Computed values

monoclinic MoIrNi in P21/m by TM -> ΔE_f -0.21 eV atom⁻¹
cubic caesium hexachloroniobate(V) in F-43m by MS-B86bl -> ΔE_f -1.49 eV atom⁻¹
tetragonal Zr3Pt4Sb2As2 in I-42m by GGA-PBEsol -> ΔE_f -0.84 eV atom⁻¹
cubic LiBa2O6Br in Fm-3m by MACE-MPA-0 (machine-learned potential) -> ΔE_f -1.54 eV atom⁻¹
PbZrSi2O7 in C2 by GGA-PBEsol -> ΔE_f -2.75 eV atom⁻¹
Sn2Se3 in R-3 by GGA-PBEsol -> ΔE_f -0.35 eV atom⁻¹
orthorhombic ordered Cd0.2Hg0.6Mg0.2Se in C2221 by MACE-MPA-0 (machine-learned potential) -> ΔE_f -0.50 eV atom⁻¹
Ti2IrCo in R-3m by GGA-PBEsol -> ΔE_f -0.66 eV atom⁻¹
hexagonal ruthenium monosilicide in P63/mmc by r²SCAN -> ΔE_f -0.40 eV atom⁻¹ [expt.: RuSi (phase not stated): formation enthalpy = -84.098 kJ/mol]
rhombohedral silver aluminum disulfide in R3m by PET-MAD-S 1.6 (machine-learned potential) -> ΔE_f -0.85 eV atom⁻¹
tetragonal LaAu4In3 in P4/mmm by HSE -> ΔE_f -0.38 eV atom⁻¹
rhombohedral TaNb2N3 in R32 by LDA (remark: doubtful: it includes the strain energy of another functional's geometry) -> ΔE_f -1.57 eV atom⁻¹
monoclinic Pt2F5 in C2/c by GGA-PBEsol (remark: doubtful) -> ΔE_f -0.87 eV atom⁻¹
InGaB2As4 in P1 by r²SCAN -> ΔE_f 0.02 eV atom⁻¹
K2PtI3Br in Amm2 by SCAN -> ΔE_f -1.22 eV atom⁻¹
orthorhombic InGe2Te3 in Immm by PET-OMat-S (machine-learned potential) -> ΔE_f -0.16 eV atom⁻¹